| Formula | Space group | Method | Remark | Alloy formation enthalpy from the Pm-3m parent compounds MgAg and CdAg [meV per atom] |
|---|---|---|---|---|
| MgCd2Ag3 | P-3m1 | DFT-PBEsol | doubtful: it includes the strain energy of another functional's geometry | -16.19 |